Q: What does GGA-PBEsol give for CuAg2FrSe2 (#12)?
A: The bulk modulus K is 15 GPa.

Q: What does MS-B86bl give for U4ReOsAl6 (P-3m1) (+4.5% uniaxial strain along [0001])?
A: The density of states within about 0.4 eV of the Fermi energy is 1.447 states/eV per atom, the spin polarisation of the electronic states near the Fermi level is 47.75 % and the largest on-site spin moment is 2.079 μ_B.